Calculated properties

Compound & Case & Method & Shortest bond from adsorbate Xe to surface Ti [Å] & Shortest bond from adsorbate F to surface Ti [Å] \\
\hline
XeF2 on an initially clean (100) surface of TiN & coverage 0.86 per nm², reacted: split into Xe (on Ti) and 2 × F (on Ti), 2 Xe-F bonds opened & r2SCAN+rVV10 & 3.26 & 1.81 \\